Computed values

Zn<sub>2</sub>SiO<sub>4</sub> phase III / ensemble Monte Carlo (on r2SCAN's valleys corrected by HSE06) / transient electron drift velocity averaged over the initial 50 nm at 300 kV/cm 1.41 10⁷ cm/s / electron drift velocity at 300 kV/cm 1.46 10⁷ cm/s
wurtzite GaN (P6<sub>3</sub>mc, No. 186), bands: r2scan, direction: fastest, kelvin: 300, field: 300, length: 50 / Monte Carlo on r2SCAN's valleys / transient electron drift velocity averaged over the initial 50 nm at 300 kV/cm 4.07 10⁷ cm/s / electron drift mobility in the field direction from Monte Carlo simulation 2400 cm² V⁻¹ s⁻¹
CaZn<sub>2</sub>N<sub>2</sub> (P-3m1, No. 164) / ensemble Monte Carlo (on r2SCAN's valleys corrected by HSE06) / transient electron drift velocity averaged over the initial 50 nm at 300 kV/cm 3.43 10⁷ cm/s / electron drift velocity at 300 kV/cm 1.76 10⁷ cm/s
ZnBeO<sub>2</sub> (I-42d, No. 122) / ensemble Monte Carlo (on r2SCAN's valleys corrected by HSE06) / transient electron drift velocity averaged over the initial 50 nm at 300 kV/cm 1.64 10⁷ cm/s / electron drift velocity at 300 kV/cm 1.69 10⁷ cm/s
GaAl<sub>2</sub>N<sub>3</sub> (Cm, No. 8) / ensemble Monte Carlo (on r2SCAN's valleys corrected by HSE06) / transient electron drift velocity averaged over the initial 50 nm at 300 kV/cm 2.60 10⁷ cm/s / electron drift velocity at 300 kV/cm 2.70 10⁷ cm/s
MgHfN2 (I41/amd), bands: hse06, direction: fastest, kelvin: 300, field: 300, length: 50, mass: 0.228 / ensemble Monte Carlo (on r2SCAN's valleys corrected by HSE06, with an input set by hand) (remark: with an input chosen by hand) / transient electron drift velocity averaged over the initial 50 nm at 300 kV/cm 2.41 10⁷ cm/s / electron drift mobility in the field direction from Monte Carlo simulation 540 cm² V⁻¹ s⁻¹
GaAlN2 (P3m1) / ensemble Monte Carlo (on r2SCAN's valleys corrected by HSE06) / transient electron drift velocity averaged over the initial 50 nm at 300 kV/cm 2.84 10⁷ cm/s / electron drift velocity at 300 kV/cm 2.83 10⁷ cm/s
inverse spinel Mg<sub>2</sub>SnO<sub>4</sub> (Imma, No. 74) / ensemble Monte Carlo (on r2SCAN's valleys corrected by HSE06) / transient electron drift velocity averaged over the initial 50 nm at 300 kV/cm 1.77 10⁷ cm/s / electron drift velocity at 300 kV/cm 1.83 10⁷ cm/s